Calculated properties

In the lab, CoFe (Pm-3m) shows an ordered moment of 2.8 μB (for Fe, ordered alloy, approximate, neutron diffraction and magnetization). We ran DFT-r2SCAN on B2 CoFe (Pm-3m) and found that its DOS within ~0.4 eV of E_F is 0.412 states/eV per atom, its spin polarization ratio near the Fermi energy is -35.90 % and its highest spin magnetic moment among all atomic sites is 3.092 μ_B. When tetragonal ZrNH (P4/nmm) is calculated with DFT-r2SCAN, the median optical transition energy is 5.596 eV. When a neutral O vacancy (2-fold site) in NaInGe2O6 (C2/c) (40-atom cell) is calculated with DFT-HSE06, the calculated maximum bandgap in the neighbourhood of the Fermi energy is 4.026 eV and the calculated energy of the lowest unoccupied state relative to the highest occupied state is 4.026 eV. We ran DFT-r2SCAN on a titanium-for-zirconium substitution (TiZr) (next to 6 Al, 7 Au and 1 Ni) in trigonal Zr₂NiAu₃Al₂ (P3m1) (x_Ti = 25%) and found that its unit-cell edge length a is 4.330 Å, its c-axis length is 8.462 Å, its ⟨d_NN⟩ (dopant site, 14-fold coordination) is 3.019 Å and its atomic volume change ΔΩ/Ω_0 is -1.724 %. We ran r²SCAN+rVV10 on TiMn2S6 (C2/m) and found that its average spacing between adjacent layers is 5.832 Å. When a neutral hydrogen interstitial (Hᵢ) in cubic GdAgCu₄ (F4̄3m) (24-atom simulation cell) is calculated with DFT-HSE06 (remark: doubtful: the result may have an error that comes from the set-up or the analysis), the highest spin magnetic moment among all atomic sites is 7.114 μ_B. We ran DFT-HSE06 on the (001) tetragonal TaRh₂ surface (I4₁/amd) (thickness t = 12.0 Å) (remark: doubtful: it includes the strain energy of another functional's geometry) and found that its γ_surf is 2.83 J m⁻². When neutral interstitial lanthanum (Laᵢ) in hexagonal La₃IrPd₂Sn₃ (P6̄2m) (27-atom simulation cell) is calculated with DFT-PBEsol, the DOS within ~0.4 eV of E_F is 0.495 states/eV per atom. We ran MACE-MPA-0 (machine-learned potential) on a neutral copper antisite on the rhodium site (CuRh) (site 1 of 2) in tetragonal Rh₃Cu (I4/mmm) (32-atom supercell, Cu-rich conditions) and found that its formation energy E_f is 0.45 eV. We ran DFT (LDA) on CsNiBr3 (P63/mmc) and found that its highest spin magnetic moment among all atomic sites is 1.333 μ_B. We ran r²SCAN+SOC on a neutral Zr vacancy (11-fold site) in Zr6SnBi2 (P31m) (27-atom cell) and found that its DOS within ~0.4 eV of E_F is 0.515 states/eV per atom. We ran DFT-r2SCAN on a magnesium-for-copper substitution (MgCu) in trigonal ordered CuGa₀.₅Al₀.₅O₂ (P3̄m1) (x_Mg = 25%) and found that its unit-cell edge length a is 2.928 Å, its c-axis length is 11.53 Å, its ⟨d_NN⟩ (dopant site, 2-fold coordination) is 1.999 Å and its atomic volume change ΔΩ/Ω_0 is 2.562 %. We ran r²SCAN+D3(BJ) on monoclinic ordered Hf₀.₂₅Ti₀.₇₅S₀.₅SeTe₀.₅ (Cm) and found that its D_calc is 5.595 g/cm^3, its average distance from each atom to its closest neighbor is 2.533 Å, its unit-cell edge length a is 12.53 Å, its b-axis length is 7.177 Å, its c-axis length is 8.865 Å and its β (conventional cell) is 134.6 °. We ran SevenNet-l3i5 (machine-learned potential) on a neutral missing arsenic atom (VAs) (site 1 of 3) in orthorhombic GaAl₅P₃As₃ (Pmm2) (24-atom cell, chemical potentials of the pure elements) and found that its formation energy E_f is 3.62 eV. We ran DFT-r2SCAN on a slab cut parallel to the (101̄1) plane of Ta₅Nb₂Ni₆ (approximately 8 Å thick, indexed in the unit cell of the ordered structure) and found that its DOS within ~0.2 eV of E_F is 1.018 states/eV per atom. We ran DFT-r2SCAN on a neutral missing tantalum atom (VTa) in a sheet of TaOI₂ (32-atom simulation cell) and found that its calculated energy of the lowest unoccupied state relative to the highest occupied state is 0.000 eV. We ran PET-OMat-S (machine-learned potential) on a neutral missing copper atom (Va_{Cu}) in cubic V₆RhCu (Pm3̄) (32-atom cell, chemical potentials of the pure elements) and found that its formation energy E_f is 2.41 eV. When an iodine-for-tellurium substitution (ITe) (site 2 of 2) in mitrofanovite Pt₃Te₄ (substituted fraction x = 1/16) is calculated with HSE06+D3(BJ) (remark: doubtful: it includes the strain energy of another functional's geometry), the substitution energy E_sub is 0.48 eV. We ran TM on wolframite-type magnesium molybdate (remark: doubtful) and found that its hole eff. mass (directional harmonic avg.) is 2.834 m_e. We ran DFT-r2SCAN on monoclinic Au₇Ag₅ (C2/m) and found that its unit-cell edge length a is 5.012 Å, its b-axis length is 8.731 Å and its c-axis length is 9.693 Å. We ran vdW-DF2 on a neutral hafnium antisite on the gallium site (HfGa) in orthorhombic Hf₃Co₃Ga (Cmcm) (42-atom cell, chemical potentials of the pure elements) (remark: doubtful: it includes the strain energy of another functional's geometry) and found that its formation energy E_f is 1.35 eV. When the (101) tetragonal PrAgSb₂ surface (P4/nmm) (thickness t = 4.0 Å) is calculated with DFT-PBEsol, the magnetization M is 0.56 μ_B/atom. We ran HSE06+D3(BJ) on Cl substituting for Se (site 2 of 4) in InGaSe2 (P-6m2) (1 in 24) (remark: doubtful: it includes the strain energy of another functional's geometry) and found that its substitution energy E_sub is 1.24 eV. When the (0001) surface of In2Se (P63/mmc) (22.5 Å film) is calculated with HSEsol+SOC (remark: doubtful: it includes the strain energy of another functional's geometry), the γ_surf is 0.26 J m⁻². When Al substituting for W in hexagonal WSi2 (P6222) (1 in 9) is calculated with N12, the calculated energy of the lowest unoccupied state relative to the highest occupied state is 0.000 eV. When monoclinic ordered Al₀.₂In₀.₂Ga₀.₆P (Cm) is calculated with DFT-PBEsol, the hole eff. mass (directional harmonic avg.) is 0.227 m_e and the excess enthalpy over a mechanical mixture of Imm2 In₂Ga₃P₅ and Imm2 Al₂Ga₃P₅ is 1.570 meV atom⁻¹. When the (100) tetragonal WRu₃ surface (I4/mmm) (thickness t = 7.6 Å) is calculated with DFT-r2SCAN, the average distance from each atom to its closest neighbor is 2.581 Å, the height difference between the highest and lowest nuclei in the film is 5.750 Å and the shortest nearest-neighbor distance is 2.545 Å. When C substituting for Se (site 1 of 3) in HfSe3 (P21/m) (1 in 24) is calculated with r²SCAN+D3(BJ), the substitution energy E_sub is 3.77 eV. When a neutral aluminum antisite on the antimony site (AlSb) in monoclinic Fr₂AlSb₂ (C2/c) (30-atom simulation cell) is calculated with r²SCAN-L, the DOS within ~0.4 eV of E_F is 0.569 states/eV per atom. We ran DFT-HSE06 on the (11-20) surface of beta-SrCN2 (R-3m) (7.9 Å film) and found that its calculated E_g (direct) is 3.774 eV. We ran PET-MAD-S 1.6 (machine-learned potential) on SrCuZn2Ga (Imm2) (remark: without LO-TO splitting) and found that its highest phonon wavenumber at q = 0 (without LO–TO splitting) is 194 cm^-1. We ran DFT-r2SCAN on tetragonal Ca₄Sn₂N (I4₁/amd) and found that its volume is 24.6 Å³ per atom.